{"compound": "PbGe₂Se₃", "space_group": "P3̄m1", "system": "same cell size and shape as PbSn₂Se₃", "method": "GGA-PBE", "mean NN distance [angstrom]": 3.021, "Ge-site bond length averaged over the 6 nearest neighbours [angstrom]": 2.990}
{"compound": "TiVHg", "space_group": "I4mm", "system": "same cell size and shape as ScVHg", "method": "GGA-PBEsol", "mean NN distance [angstrom]": 2.849, "Ti-site bond length averaged over the 12 nearest neighbours [angstrom]": 2.951}
{"compound": "Ce₄AuZnCu₂", "space_group": "Pmmm", "system": "same cell size and shape as Ce₄AuCdCu₂", "method": "GGA-PBE", "mean NN distance [angstrom]": 3.018, "Zn-site bond length averaged over the 12 nearest neighbours [angstrom]": 3.245}
{"compound": "Li₂AgAs", "space_group": "Cmcm", "system": "same cell size and shape as Li₂AgSb", "method": "GGA-PBE", "mean NN distance [angstrom]": 2.696, "As-site bond length averaged over the 10 nearest neighbours [angstrom]": 2.943}
{"compound": "WSn₂S₆", "system": "two-dimensional (2D) nanosheet", "method": "GGA-PBE", "mean NN distance [angstrom]": 2.501, "z_max − z_min of the atomic positions [angstrom]": 3.313, "a [angstrom]": 3.466, "lattice parameter b [angstrom]": 18.92, "Sn-site bond length averaged over the 6 nearest neighbours [angstrom]": 2.672}
{"compound": "MgZnO₂", "space_group": "R3̄m", "system": "(0001) in-plane biaxial strain of -4.5%, no out-of-plane cell relaxation", "method": "GGA-PBEsol", "mean NN distance [angstrom]": 2.045, "shortest bond length from Zn to its first coordination sphere [angstrom]": 2.084, "d_max from Zn to its first coordination shell [angstrom]": 2.084}
{"compound": "PtIrAlAs", "space_group": "Pmn2₁", "system": "same cell size and shape as PtNiAlAs", "method": "GGA-PBE", "mean NN distance [angstrom]": 2.481, "Ir-site bond length averaged over the 10 nearest neighbours [angstrom]": 2.677}
{"compound": "stannite CZGS", "space_group": "I4̄2m", "system": "same cell size and shape as Cu₂ZnSnS₄", "method": "GGA-PBEsol", "mean NN distance [angstrom]": 2.319, "Ge-site bond length averaged over the 4 nearest neighbours [angstrom]": 2.307}